Simulation summary

monoclinic SiCl$_{3}$ (C2/m), under +2.25% shear between [010] and [100]
functional: DFT (LDA)
lowest Γ-point phonon frequency excluding acoustic modes (imaginary reported as negative): 33.14 cm-1

WSSe, sheet, under an in-plane biaxial strain of +1%
functional: PET-OMat-S (machine-learned potential)
lowest Γ-point phonon frequency excluding acoustic modes (imaginary reported as negative): 195.6 cm-1

antifluorite disodium selenide
functional: DFT (PBEsol)
lowest Γ-point phonon frequency excluding acoustic modes (imaginary reported as negative): 160.7 cm-1
average high-frequency dielectric constant: 3.968
static refractive index n(0) averaged over directions: 1.992
birefringence Δn (n$_{e}$ − n$_{o}$): 0.000

CsAgO (I4/mmm), -2% biaxial strain in the (001) plane
functional: PET-MAD-S 1.6 (machine-learned potential)
lowest Γ-point phonon frequency excluding acoustic modes (imaginary reported as negative): 29.69 cm-1